compound	space group	case	functional	remark	result
amorphous In-Ga-Zn oxide (In:Ga:Zn = 2:1:3)	-	Zn atom (bonded to 4 O; 3.52 Å from the defect) at an O vacancy holding one H (charge +1; as H on metal; the missing O was bonded to 2 In and 1 Zn; nearest metals Zn at 1.8 Å, In at 2.0 Å, In at 2.3 Å, In at 3.3 Å and Zn at 3.5 Å)	r²SCAN	such values missed their lab check; a learned potential made the glass	⁶⁷Zn quadrupole coupling constant (C_Q) 23.6 MHz; asymmetry parameter of the nuclear quadrupole interaction 0.60
the gas-phase dissociation InCl(NH3) → InCl + NH3	-	-	ωB97M-V//ωB97X-D3(BJ)	not checked against measurements	dissociation energy at 0 K 0.43 eV
GSF configuration at 50% of the 1/6[11-2] slip vector on (111) in a chemically disordered fcc Cu0.917Au0.083 alloy	-	solute atoms not allowed to segregate	RPBE on r2SCAN geometries	not checked against measurements	generalised stacking fault energy 136 mJ/m²
amorphous MoO3 with 4.1 OH per nm² (a model of molybdenum's native oxide)	-	reaction MoO2Br2 → MoO2Br* + Br*, 1.46 nm² cell	HSE06-D3(BJ)//r2SCAN+rVV10	not checked against measurements; one patch of a glass that a learned potential made	adsorbed-product state energy with respect to the isolated reactants -0.54 eV
reaction in which Cl2 in water oxidizes the gallium–phosphorus bond of the GaP model cluster Ga(OH)2(H2O)-PH2	-	3 more waters included explicitly, 1 mol dm⁻³ etchant, oxidation proceeds stepwise	r2SCAN-D4/SMD//B3LYP-D4	this method missed its lab check; in ωB97M-V/SMD it lies below a neighboring minimum, so is no barrier from that side; the vibrations don't confirm a saddle; includes the metal's uptake of water; the metal may hold too few waters	Gibbs energy of the third transition state relative to the separated reactants (Ga-Cl forms and P-Cl breaks, 25 °C) -230.5 kJ/mol
hydrogen transfer from adsorbed SiH2I2 to the Si-terminated HfSi(210) surface (b < c < a setting) to form adsorbed SiHI2	-	-	harmonic transition-state theory on optB88-vdW//rev-vdW-DF2	the same calculation in rev-vdW-DF2 missed its lab check on barriers; an adsorbate has partly split; it probably has a faster way to split	base-10 logarithm of the per-site reverse rate constant in s⁻¹ at 300 °C and unit coverages 6.5
α-In2Se3-type monolayer of Ga2S3 in its polar form	-	the polar form is taken with its fourfold metal below and sixfold above, in an applied vertical field D/ε0, positive upward, atoms held fixed, steps are vacuum above minus below, without the applied field's own drop	HSE06 on r2SCAN+rVV10 geometries	not checked against measurements	Δφ (D/ε_0 = -2 V/nm) -3123.9 mV; Δφ (D/ε_0 = 0 V/nm) -1662.9 mV; Δφ (D/ε_0 = 2 V/nm) -200.0 mV
Si-terminated Mo5Si3(110) with an adsorbed Mo atom	-	-	rev-vdW-DF2	-	net Bader charge of the adsorbate 0.02 e; adsorption-induced work function change at a coverage of one adsorbate per 1.01 nm² -0.39 eV; maximum harmonic vibrational wavenumber of the adsorbate 206 cm-1
gaseous Si(OH)4	-	name: tetrahydroxysilane	ωB97M-V//ωB97X-D3(BJ)	-	O 2p character of the orbital vacated on vertical ionization 98 %; root-mean-square radius of the orbital emptied on vertical ionisation 1.8 angstrom
GaP	F-43m	slip by 1/2[1-10] on (110)	HSE06 on r2SCAN geometries	not checked against measurements	unstable stacking fault energy γ_usf with relaxation only normal to the slip plane 1918 mJ/m²
surface obtained by adding 6.1 Br atoms per nm² to bare Cu(111)	-	recoil ejection of Br from the surface, 0.66 nm² slab at 0 K, outermost Br launched along the outward normal, 3 bonds to substrate Cu	r²SCAN	-	mean length of its Br-Cu bonds to the surface (before the kick) 2.50 Å; Bader charge on the kicked Br atom before the kick -0.41 e; mean Bader charge on the bonded Cu neighbors before the kick 0.12 e
an O vacancy near the interface of amorphous La2O3 on amorphous SiO2	-	1.8 Å into the amorphous La2O3 from interface 1, total charge +2, reaction: H in the O vacancy + H on a nearby anion → the vacancy + H2	r2SCAN + harmonic transition-state theory	one path at one site in one model; only H's modes are counted; no tunnelling; not checked against measurements	k_H/k_D for the forward reaction at 125 °C 1.9; k_H/k_D for the forward reaction at 400 °C 1.7